Computed values

Crystal & Space group & Functional & Electron effective mass [m_e] \\
\hline
RbMgAuSe2 & P2/c & r2SCAN meta-GGA & 0.35 \\